DFT results

1. tetragonal Hf2Au2Sn (P42/mnm): r²SCAN largest local moment 0.19 Bohr magnetons, μ_0M_s 0.06 T, abs(P(EF)) 10 %, E(lowest non-FM order) − E(FM) 8 meV per magnetic atom